Calculated properties

| formula | space group | system | functional | result |
|---|---|---|---|---|
| rhombohedral LaAlO3 | R-3c | interstitial H next to interstitial H, charge 0, Ci symmetry | RPBE at r2SCAN's lattice | H-H bond distance at the defect site 0.763 angstrom |
| zirconium silicate | I4₁/amd, no. 141 | H in an interstitial position neighboring H in an interstitial position, q = 0, point group C2 | r2SCAN | H-H bond distance at the defect site 0.732 angstrom; net spin magnetic moment 0 μ_B |